DFT results

According to r2SCAN+SOC, W5Ta3 (space group I-4m2) has an atomic volume of 16.5 A^3/atom.
According to HSE06 hybrid DFT, IrNiGe4 (space group P4/mmm) (remark: without LO-TO splitting) has a highest phonon wavenumber at q = 0 (without LO–TO splitting) of 241 cm⁻¹.